First-principles data

Task: estimate the r2SCAN result for N_O + H near the interface of amorphous SiO<sub>2</sub> on amorphous InGaZnO<sub>4</sub> (3.0 Å from interface 1 on the amorphous InGaZnO<sub>4</sub> side) (remark: one site in one model; includes a wider rearrangement of the stack; an unsure charge correction; the passivant doesn't stay bonded at the defect; not checked against measurements).
Answer: binding energy (positive if bound) relative to a free H atom (charge +5 before and after) 3.08 eV, binding energy (positive if bound) relative to a free H atom (Fermi level at the VBM of amorphous InGaZnO4) 4.78 eV and binding energy (positive if bound) relative to a free H atom (Fermi level at mid-gap of amorphous InGaZnO4) 4.03 eV

Q: What does HISS give for O on C's site with added H near the interface of nitrided SiO2 on the polar faces of 4H-SiC (6.8 Å into the 4H-SiC from interface 1 (4H-SiC Si face (0001), SiO<sub>2</sub> nitrided)) (remark: one site in one model; not checked against measurements)?
A: The binding energy (positive if bound) relative to a free H atom (charge +2 before and after) is -0.80 eV.